crystal & space group & system & method & remark & formation enthalpy [eV/atom] & expt. \\
\hline
Cd3Hg2S4Te & R3m & - & LAK & doubtful: it includes the strain energy of another functional's geometry & -0.54 & - \\
In8CuAuNi2 & P422 & - & PBEsol & - & -0.13 & - \\
Mg3ZnIn2P2N8 & P1 & - & HSE06 & doubtful & -0.64 & - \\
CsIH6 & R-3m & - & LDA & - & 0.46 & - \\
rock-salt plutonium monoantimonide & - & - & PBEsol & doubtful & -0.66 & formation enthalpy -150 kJ/mol (298 K) \\
In2Pt12ZrHf & I4/mmm & - & rMS-RPBEl & - & -0.79 & - \\
LaN2 & Fm-3m & - & PBEsol & doubtful & 0.39 & - \\
Al4CuPtLa2 & Amm2 & - & LDA & - & -0.67 & - \\
Au4TaMg3 & P4/mmm & - & BLYP & - & -0.48 & - \\
NaSrCoH6 & F-43m & - & PBEsol & - & -0.46 & - \\
WHfAg2O6 & Fm-3m & - & HSE06 & - & -1.96 & - \\
MgFe2O3 & C2/m & - & PBEsol & - & -1.55 & - \\
Cu5Co3 & P4mm & - & SevenNet-l3i5 (machine-learned potential) & - & 0.07 & - \\
RuTiSr2O6 & Fm-3m & - & HSE06 & - & -2.57 & - \\
CaSbO3 & R-3 & - & PBEsol & - & -2.14 & - \\
pyrite-type silicon diphosphide & Pa-3 & - & HSE06 & doubtful: it includes the strain energy of another functional's geometry & -0.14 & - \\
ZrVCu2Si4 & P4mm & - & r²SCAN & - & -0.41 & - \\
Hf4CP & I4_1md & - & HSE06 & doubtful: it includes the strain energy of another functional's geometry & -0.76 & - \\
Pt2Mg4YSr & Amm2 & - & WC & doubtful: it includes the strain energy of another functional's geometry & -0.62 & - \\
Au3AgNb6 & Amm2 & - & LDA & doubtful: it includes the strain energy of another functional's geometry & -0.11 & - \\
Cu2ScCaGe2 & P-3m1 & - & HSE06 & doubtful: it includes the strain energy of another functional's geometry & -0.60 & - \\
BiAsTe3 & R3m & - & r2SCAN+D3(BJ) & - & -0.10 & - \\
Zn3HgCdTe5 & R3m & - & r²SCAN & - & -0.47 & - \\
ScTiPt & P-62m & - & PBEsol & - & -0.85 & - \\
FeTi5 & Cmmm & - & HSE06 & - & 0.05 & - \\
Hg2CdMg2Te5 & C222_1 & - & r²SCAN & - & -0.61 & - \\
rubidium niobate & R3m & - & mBEEF & - & -2.71 & - \\
MoCr4N3 & P6_3/mmc & - & LAK & doubtful: it includes the strain energy of another functional's geometry & -0.36 & - \\
GaIn3TeSe2S & Cm & ordered Cm structure with 50% unlike-atom pairs & rev-vdW-DF2 & - & -0.46 & - \\
Al4Au2PtPdSr2 & Amm2 & - & PBEsol & - & -0.75 & - \\
NiCo5Se8 & F-43m & - & PBEsol & - & -0.37 & - \\
Mg2AgH5 & Cmcm & - & optB88-vdW & doubtful: it includes the strain energy of another functional's geometry & -0.05 & - \\